Simulation summary

Calculations on the MgNiSi(001) surface [P4/nmm, #129] (non-spin-polarized) with DFT (r2SCAN) yield an E_vac − EF of 3.37 eV. Calculations on the L10 PtZn(100) surface with DFT (PBEsol) yield an E_vac − EF of 4.50 eV. With DFT (r2SCAN), we obtain for the BaRhPdInPb(111) surface [P4/nmm, #129] an E_vac − EF of 3.42 eV. Calculations on the (111) surface of A15 Nb3Ge [Pm-3n] with DFT (r2SCAN) yield an E_vac − EF of 3.78 eV. With DFT (r2SCAN), we obtain for the (102) surface of MnPt [P4/mmm] an E_vac − EF of 4.11 eV. Calculations on the MgZrRu2(310) surface [Fm-3m, #225] with DFT (r2SCAN) yield an E_vac − EF of 3.82 eV. With DFT (r2SCAN), we obtain for the (210) surface of MgVRuIr [F-43m] an E_vac − EF of 3.99 eV. With DFT (r2SCAN), we obtain for the Ca3Ir2(01-15) surface [R-3, #148] an E_vac − EF of 2.70 eV. With DFT (r2SCAN), we obtain for the TmHfN2(001) surface [I41/amd, #141] an E_vac − EF of 1.73 eV. Calculations on the Rb2Au(0001) surface [P-3m1, #164] with r²SCAN+rVV10 yield an E_vac − EF of 2.33 eV. With DFT (r2SCAN), we obtain for the HoNiGe3(100) surface [Cmmm, #65] (non-spin-polarized) an E_vac − EF of 4.29 eV. With DFT (r2SCAN), we obtain for the (21-31) surface of YFe3Si2 [P6/mmm] an E_vac − EF of 3.82 eV.